With RPBE, we obtain for Sn hopping along the coincidence-site interface of Rh(111) with Si-terminated cubic 3C-SiC(111) (matched at 4:3 surface cells, rotated by 30°, SiC strained by 0.7% and 0.7%) (remark: the same calculation in r2SCAN missed its lab check; an idealized interface) a migration energy of the Sn–vacancy pair on Rh sites along [1̄01] of 1.61 eV and a migration energy of the Sn–vacancy pair on Rh sites along [12̄1] of 1.61 eV.